vdW-DF predicts that GeSi3C3Sn (P3m1) (remark: doubtful: the average over energy may be far from the value at the Fermi level itself, and can even change the other way) has a density of states within about 0.4 eV of the Fermi level of 0.142 states/eV per atom.